trigonal LaYGa2Al2 (P-3m1, no. 164), neutral Al vacancy, 24-atom host supercell; LDA; N(E) within ~0.4 eV of E_F: 0.626 states/eV per atom
orthorhombic Mo2Co3Si4(010) surface (Imm2, no. 44), 5.8 Å slab; PBEsol; N(E) within ~0.2 eV of E_F: 0.725 states/eV per atom
Ga3Al2P3Sb2 (R3m); PET-OMAD-S (machine-learned potential); G_VRH: 33.10 GPa; modulus of elasticity (Hill average): 84.92 GPa; elastic modulus C11: 110.0 GPa; elastic modulus C12: 42.47 GPa; elastic modulus C13: 38.18 GPa; elastic modulus C33: 129.8 GPa
tetragonal Co2ZrSi2 (I4/mmm, no. 139), Zn-on-Zr substitution, 1-in-5 replacement; r2SCAN; N(E) within ~0.4 eV of E_F: 0.468 states/eV per atom
monoclinic MgCd2Zn4S7 (Cm, no. 8), neutral S vacancy (site 1 of 7), 28-atom simulation cell, with respect to the elemental phases; MACE-MPA-0 (machine-learned potential); energy of formation: 3.76 eV
orthorhombic Ni3Fe3Cu2 (Cmmm, no. 65); AM05; magnetic moment per atom: 1.24 μB/atom
orthorhombic RuNi5(001) surface (Pmmn, no. 59), 10.0 Å slab; r2SCAN+rVV10; workfunction: 4.30 eV
monoclinic BaWN3(001) surface (C2/m, no. 12), 12.4 Å slab; optB88-vdW; ionization potential (IP): 3.53 eV
hexagonal MgNi (P63/mmc, no. 194), neutral C in an interstitial position, Ni-rich limit, 36-atom supercell; r2SCAN+rVV10; energy of formation: 0.74 eV
Sc2Hf2Zr (R-3m); MACE-MPA-0 (machine-learned potential); formation enthalpy: 0.06 eV/atom
rhombohedral Pd7Ag6 (R-3m, no. 166); HSE12s; calculated bandgap: 0.00 eV
monoclinic YAl2In3Te6 (C2/m, no. 12); optB86b-vdW; calculated bandgap: 0.00 eV
orthorhombic Y2CuO4(110) surface (Cmce, no. 64), 12.3 Å slab; PBEsol; surface formation energy: 1.59 J/m2
Sc6ZrSe8 (I4/mmm), neutral Se vacancy (5-fold site), 30-atom cell, from the pure elements; HSE06 (remark: doubtful: it includes the strain energy of another functional's geometry); energy of formation: 3.67 eV
orthorhombic BaSn2O3(001) surface (Imma, no. 74), 15.4 Å slab; PBEsol; EA: 3.34 eV
orthorhombic SrCaCuGe2Si (Fmmm, no. 69), Na-on-Ca substitution, 1-in-4 replacement; HSE12s; N(E) within ~0.4 eV of E_F: 0.205 states/eV per atom
monoclinic Cs2Hg3I8 (Cm, no. 8), neutral Cs vacancy, 26-atom host supercell; HSE06; calculated largest E_g near the Fermi energy: 2.624 eV; calculated energy gap between occupied and unoccupied states: 0.000 eV
monoclinic ordered BeHg0.5Zn1.5S3(100) surface (C2, no. 5), 16.7 Å slab; LDA; ionization potential (IP): 6.11 eV
YWN3 (Pmc21), (010) surface, 11.8 Å film; HSE06; average nearest-neighbor distance ⟨d_NN⟩: 1.934 angstrom; geometric slab thickness excluding atomic radii: 10.37 angstrom; shortest interatomic distance: 1.792 angstrom
rhombohedral ordered Al0.5Ga0.5 (R-3m, no. 166), neutral Al vacancy, -1.5% equibiaxial strain in (0001) ∥ cubic {111}, supercell size: 32 atoms; HISS (remark: doubtful); N(E) within ~0.4 eV of E_F: 0.277 states/eV per atom
Ag2Zn2Sn (P4/mbm), Li substituting for Zn, 1 in 12; HSE06; substitution energy E_sub: -0.64 eV
monoclinic Zr5NO2(110) surface (C2/c, no. 15), 9.8 Å slab; r2SCAN+rVV10; workfunction: 3.21 eV
tetragonal SnZnHg2S4 (P-42m, no. 111); HISS+SOC (remark: doubtful: the cell and its end members may not have kept one structure); formation energy referenced to the P-43m phases of SnHg3S4 and SnZn3S4: -5.096 meV atom⁻¹
orthorhombic TiRh5 (Cmmm, no. 65); LDA; N(E) within ~0.2 eV of E_F: 1.104 states/eV per atom